ωB97M-V/SMD//B3LYP-D4 with no outer waters gives [CrO4]²⁻ in aqueous solution (tetrahedral, singlet) a Wiberg bond index for Cr–O(oxido) of 1.35.